{"compound": "wurtzite gallium(III) nitride", "space_group": "P6_3mc, No. 186", "system": "Va_N-Ca_Ga", "method": "hybrid DFT (HSE06)", "association energy for E_F at the VBM (energy released on pairing) [eV]": 1.80, "association energy for E_F at midgap (energy released on pairing) [eV]": 1.38, "association energy for E_F at the CBM (energy released on pairing) [eV]": 1.27, "association energy for neutral defects (energy released on pairing) [eV]": 3.98}
{"compound": "HfO2", "space_group": "Pca21", "system": "vacancy of Hf next to interstitial H", "method": "DFT (r2SCAN)", "remark": "v_Hf(-4) may not be converged; v_Hf can rearrange into a lower defect", "association energy for (Va_Hf-H_i)[3-] formed from Va_Hf[4-] + H_i[+] (energy released on pairing) [eV]": 2.43}
{"compound": "MgO", "space_group": "Fm-3m", "system": "F on O's site next to Ti on Mg's site", "method": "hybrid DFT (HSE06)", "association energy for (F_O-Ti_Mg)[3+] formed from F_O[+] + Ti_Mg[2+] (energy released on pairing) [eV]": -1.21, "association energy for (F_O-Ti_Mg)[2+] formed from F_O[+] + Ti_Mg[+] (energy released on pairing) [eV]": -0.69, "association energy for (F_O-Ti_Mg)[+] formed from F_O[+] + Ti_Mg[0] (energy released on pairing) [eV]": 0.01, "association energy for (F_O-Ti_Mg)[0] formed from F_O[+] + Ti_Mg[0] + e⁻ (energy released on pairing) [eV]": 0.32}
{"compound": "monoclinic zirconium oxide", "system": "Y_Zr-Y_Zr", "method": "hybrid DFT (HSE06)", "association energy for E_F at midgap (energy released on pairing) [eV]": -0.15, "association energy for E_F at the CBM (energy released on pairing) [eV]": -0.15, "association energy for neutral defects (energy released on pairing) [eV]": 1.16}
{"compound": "anatase titania", "space_group": "I4_1/amd, No. 141", "system": "N_O-N_O", "method": "hybrid DFT (HSE06)", "remark": "a level of N_O–N_O may be missing", "association energy for E_F at midgap (energy released on pairing) [eV]": 2.37, "association energy for E_F at the CBM (energy released on pairing) [eV]": -0.07, "association energy for neutral defects (energy released on pairing) [eV]": 1.70}
{"compound": "corundum (aluminium oxide)", "system": "O_i-C_Al", "method": "PBE0", "remark": "some electrons of C_Al–O_i(-5) may be the host's own; C_Al–O_i(-5) may not be converged; the host may rearrange around C_Al(-3)", "association energy for (C_Al-O_i)[5-] formed from C_Al[3-] + O_i[2-] (energy released on pairing) [eV]": -0.12}
{"compound": "β-trisilicon tetranitride", "system": "P_Si-O_N", "method": "DFT (r2SCAN)", "remark": "the host may rearrange around O_N(-1)", "association energy for (O_N-P_Si)[0] formed from O_N[-] + P_Si[+] (energy released on pairing) [eV]": 3.05, "association energy for (O_N-P_Si)[2-] formed from O_N[-] + P_Si[-] (energy released on pairing) [eV]": 2.00}
{"compound": "alpha-quartz SiO2", "space_group": "P3221", "system": "C on Si's site next to interstitial Cu", "method": "hybrid DFT (HSE06)", "remark": "C_Si–Cu_i can rearrange into a lower defect", "association energy for E_F at the VBM (energy released on pairing) [eV]": -0.06, "association energy for E_F at midgap (energy released on pairing) [eV]": 0.26, "association energy for neutral defects (energy released on pairing) [eV]": 1.79}